DFT results

r2SCAN ΔSCF on r2SCAN+rVV10 geometries predicts that a surface Zn atom (bonded to 2 O and 3 F; 2.5 Å below the adsorbate-free surface's top heavy atom) beside reacted InMe3 (split into C2H6In (on F and O) and CH3 (on Zn)) on fluorinated wurtzite ZnO(10-10), with 11.9 F per nm² (coverage 0.75 per nm²) (remark: its lab check passed, but had no case like this; the surface is metastable, as it has a lower form; other products may be lower) has a core-level Zn 2p3/2 binding-energy shift (relative to the substrate's own line) of 0.53 eV, an initial-state part of the Zn 2p3/2 shift (relative to the substrate's own line) of -0.05 eV and a final-state (screening) part of the Zn 2p3/2 shift (relative to the substrate's own line) of 0.58 eV.